{"formula": "alpha-quartz SiO2", "sg": "P3221", "case": "Os on Si's site, net spin 3 μB at charge -1 and 2 μB at charge -2, in a metastable form at charge -2", "xc": "HISS", "remark": "this method missed its lab check", "transition level above valence band (-1/-2) [eV]": 8.20, "transition level below conduction band (-1/-2) [eV]": 0.77}
{"formula": "InGaZnO4 in the amorphous state", "case": "Zn atom (bonded to 5 O; 2.23 Å from the defect) at interstitial H (charge +1; as a hydroxyl; nearest metals Zn at 2.2 Å, Ga at 2.4 Å, In at 2.7 Å, Ga at 2.8 Å and In at 2.9 Å)", "xc": "r2SCAN", "remark": "such values missed their lab check; a learned potential made the glass", "quadrupole coupling C_Q of ⁶⁷Zn [MHz]": -18.1, "field-gradient asymmetry η": 0.64}